Fd-3m Ge_(1−x)Ga_x with x = 1.85% (8.1×10²⁰ substitutional Ga atoms per cm³), neutral dopants in a periodic supercell, undoped r2SCAN lattice parameters, without SOC, CBM taken at L; HSE06 on r²SCAN geometries (remark: not checked against measurements); Fermi energy measured down from the top of the valence band in the dopant-free host with as many holes and a uniform neutralizing background: 0.367 eV
bulk GaAs (F-43m) in which 1.56% of the arsenic sites are occupied by silicon (impurity density 3.4×10²⁰ cm⁻³), regularly spaced neutral dopants, constrained to the pristine r2SCAN cell, no SO coupling; LAK on r²SCAN geometries (remark: not checked against measurements); host-core-aligned shift of the valence band maximum (VBM) with doping: 0.067 eV; Bloch spectral weight of the VB edge: 95 %; VBM weight on Si: 2.8 %; CBM shift upon doping, with host-core alignment: 0.039 eV; CBM spectral weight: 97 %; Si character of the CBM: 0.2 %
diamond cubic Si in Fd-3m, No. 227, migration of the Co interstitial, path: the lowest for long-range travel, charge +1; r²SCAN; E_m: 0.63 eV
bare W(110) surface, surface W atom (bonded to 10 W, and to C of the adsorbate; level with the adsorbate-free surface's top heavy atom) beside intact adsorbed imidazole, at a coverage of 0.88/nm²; r²SCAN on r²SCAN+rVV10 geometries; atoms-in-molecules (AIM) charge on W in the ground state: 0.23 e; final-state Bader charge of W, including the core-hole charge: -0.35 e
low-density a-InGaZnO4 (ρ = 5.24 g/cm³), metal with a share of the trapped electrons at an O vacancy holding one H (charge -1; with two electrons trapped on metals); HSE06 ΔSCF on r²SCAN geometries (remark: not checked against measurements; a learned potential made the glass; without the cell's charged background, about 0.2 eV higher per unit of positive charge; some sites may ionize in a larger cell; most sites are probably less stable than at charge +1); Ga 2p BE shift vs. the defect-free film's Ga mean (average of 7 Ga sites): -0.57 eV; minimum Ga 2p core-level shift (CLS) across 7 Ga sites, referenced to the mean Ga binding energy in the defect-free film: -0.85 eV; maximum ΔE_B(Ga 2p) over 7 Ga-occupied sites, referenced to the mean for Ga in the defect-free film: -0.01 eV; Zn 2p BE shift vs. the defect-free film's Zn mean (average of 8 Zn sites): 0.01 eV; minimum Zn 2p core-level shift (CLS) across 8 Zn sites, referenced to the mean Zn binding energy in the defect-free film: -0.49 eV; maximum ΔE_B(Zn 2p) over 8 Zn-occupied sites, referenced to the mean for Zn in the defect-free film: 0.61 eV
Si vacancy in the terminating Si layer of C40 NbSi2(10-10), most stable rearrangement of the surface atoms found with 1×1 periodicity; r²SCAN (remark: not checked against measurements); Vineyard pre-exponential factor of the jump rate along [010]: 16 THz; TS imaginary frequency, magnitude, [010] direction: 3.6 THz
gaseous CuCl(NMe3), name: chloro(trimethylamine)copper; binary-encounter-Bethe (BEB) theory on Hartree-Fock orbitals with an ωB97M-V threshold (remark: not checked against measurements; its ionization threshold is unsure; Hartree-Fock's electronic state may differ from DFT's); maximum total electron-impact ionization cross section: 16.2 Å²; position of the maximum in the electron ionisation cross-section: 84 eV
zinc blende GaSb, F dopant on a Sb site (F_Sb), uncharged, F shifted off its lattice site, akin to an interstitial next to a vacancy, 1E20 defects per cm³; PBEsol (partly with r²SCAN force constants) + T-matrix and Boltzmann transport (remark: the same calculation in r2SCAN missed its lab check; from a small supercell, whose images affect the defect strongly; the host's gap nearly or wholly closes in this functional; sensitive to a small gap between the defect's levels); mean defect scattering rate of 0.5 THz phonons: 0.57 ns⁻¹; mean defect scattering rate of 1 THz phonons: 19 ns⁻¹; mean defect scattering rate of 1.5 THz phonons: 73 ns⁻¹; mean defect scattering rate of 2 THz phonons: 100 ns⁻¹; mean defect scattering rate of 3 THz phonons: 100 ns⁻¹
4H-SiC in P63mc, interstitial O next to interstitial O, 4H polytype, charge -1, spin 1/2, about C1 symmetry, nucleus: O with 1 C at 1.42 Å and 2 Si at 1.63 to 2.10 Å, part of the defect, 3.0 Å from the atom with the most spin; DD-PBE0 on HSE06 geometries (remark: this charge is never the stable one); ¹⁷O A_iso: 1.42 MHz; axial component of the ¹⁷O hyperfine tensor, (A∥ − A_iso)/2: -0.43 MHz; ¹⁷O quadrupolar coupling constant C_Q: -7.72 MHz; net unpaired spin inside the atomic Voronoi polyhedron: 0.000 electrons
bare, unpassivated (110) RuAl, surface Ru atom (bonded to 6 Al and 4 Ru, and to Al of the adsorbate; level with the adsorbate-free surface's top heavy atom) beside reacted AlMe2Cl (split into C2H6Al (on Ru) and Cl (on Al and Ru)), at a coverage of 1.00/nm²; r²SCAN ΔSCF on r²SCAN+rVV10 geometries (remark: its lab check passed, but had no case like this; other products may be lower); XPS chemical shift of Ru 3d5/2 from the substrate component: -0.03 eV; ΔBE_initial(Ru 3d5/2) vs. substrate peak: 0.01 eV; Ru 3d5/2 final-state shift vs. the substrate line: -0.04 eV
wurtzite GaN with 4.17% Sr and 4.17% Sn on the cation sublattice, cell and ions relaxed to zero stress, one Ga44Sr2Sn2N48 SQS cell, single ferroelectric domain; PBEsol (remark: not checked against measurements); e33: 0.80 C/m2; e31: -0.42 C/m2; e15: -0.32 C/m2; piezoelectric stress constant e31,f of a clamped thin film: -0.65 C/m2
one Li atom on free-standing monolayer 1H-WSe2 with one W vacancy, where it lands from above, in a periodic sheet of 80 atoms; HSE06+rVV10 on r²SCAN+rVV10 geometries; highest occupied level relative to vacuum on the atom side: -5.06 eV; LUMO energy relative to the vacuum level on the atom's side: -4.32 eV